DFT results

| formula | system | functional | remark | highest filled level relative to the polar Pca21 film's (aligned at the anions) [eV] | lowest empty level relative to the polar Pca21 film's (aligned at the anions) [eV] |
|---|---|---|---|---|---|
| charge-compensated Y-doped tetragonal ZrO2 (P42/nmc) with Y on 12.5% of cation sites and vacancies on 3.12% of O sites | εxx = εyy = 0% referred to the polar phase's (001) plane, this phase's own lowest-energy orientation, one SQS realization, Zr28Y4O62 | HSE06 on r2SCAN+rVV10 geometries | not checked against measurements; a more distorted form of the stress-free polar phase is lower; the tetragonal cell is distorted, and is tetragonal only on average | -0.02 | 0.52 |
| antipolar orthorhombic Pbca HfO2 with cation fractions of 6.25% yttrium and 6.25% tantalum | εxx = εyy = -2% referred to the polar phase's (001) plane, this phase's own lowest-energy orientation, one SQS realization, Hf28Y2Ta2O64 | HSE06 on r2SCAN+rVV10 geometries | not checked against measurements | -0.14 | -0.18 |
| Hf0.5Zr0.5O2 with the antipolar Pbca structure | εxx = εyy = +3% referred to the polar phase's (011) plane, this phase's own lowest-energy orientation, one SQS realization, Hf16Zr16O64 | HSE06 on r2SCAN+rVV10 geometries | not checked against measurements | -0.04 | -0.24 |
| N-substituted o-ZrO2 (Pca2₁, polar) with N on 3.12% of anion sites and compensating vacancies on 1.56% of O sites | sharing the in-plane lattice of the polar phase's (111) film at 0% biaxial strain, in the orientation where its own energy is lowest, Zr32O61N2 computational cell | HSE06 on r2SCAN+rVV10 geometries | not checked against measurements | 0.00 | 0.00 |
| charge-compensated Be-doped tetragonal Hf0.5Zr0.5O2 (P42/nmc) with Be on 3.12% of cation sites and vacancies on 1.56% of O sites | εxx = εyy = +2% referred to the polar phase's (111) plane, this phase's own lowest-energy orientation, one SQS realization, Zr16Hf15BeO63 | HSE06 on r2SCAN+rVV10 geometries | not checked against measurements; the tetragonal cell is distorted, and is tetragonal only on average | -0.11 | 0.08 |
| monoclinic (P21/c) ZrO2 with Er on 6.25% of the cation sites and compensating vacancies on 1.56% of the O sites | clamped to the polar phase's (001) plane at 0% biaxial strain, in its own lowest orientation, one quasi-random Zr30Er2O63 cell | HSE06 on r2SCAN+rVV10 geometries | not checked against measurements; 4f levels left out | -0.09 | 0.23 |
| antipolar orthorhombic (Pbca) HfO2 with Y on 6.25% of the cation sites and compensating vacancies on 1.56% of the O sites | clamped to the polar phase's (001) plane at +3% biaxial strain, in its own lowest orientation, one quasi-random Hf30Y2O63 cell | HSE06 on r2SCAN+rVV10 geometries | not checked against measurements | 0.01 | 0.45 |